Simulation summary

According to ωB97M-V//r²SCAN+rVV10, the etch step (*O)2SiF2 + CF3(g) → (*O)SiF2• + *OCF3 (CF3• breaking the Si-O back bond, from the O side; once the site has reacted with 1 HF) on amorphous SiO2 with 4.1 F/nm² (initial bond lengths at one Si site: Si–F 1.56 and 1.57 Å, Si–O 1.60 and 1.60 Å, cell area 1.45 nm²) (remark: not checked against measurements; a structure isn't fully relaxed; one patch of a glass that a learned potential made; one site of one small amorphous model; the surface is metastable, as it has a lower form) has a pre-reaction adsorption energy, negative for a bound state of -0.31 eV and a ΔE from the separated reactants to the product of 0.98 eV.